Computed values

low quartz (SiO2), Li_i (q = 0) defect, 27-atom cell by DFT-PBE → max. displacement of host atoms 0.147 Å
Ge2N2O(010) in Cmc21, 8.8 Å film by SevenNet-0 (machine-learned potential) → surface energy σ 1.46 J m⁻²
α-YAl3, Al_i (q = 0) defect, 24-atom cell, Al-rich by DFT-r2SCAN → energy of formation 3.96 eV
KNaH2 in P4/mmm, (110) surface, 7.7 Å film by rSCAN → valence band maximum below the vacuum level 3.94 eV